DFT results

With r2SCAN meta-GGA, we obtain for ZrV2S4 [Cm] a density of 4.122 g/cm³, a mean distance to the nearest neighbour of 2.481 Å, a lattice constant a of 13.02 Å, a lattice constant b of 3.608 Å, a lattice constant c of 6.177 Å and a β of the conventional cell of 116.9 °.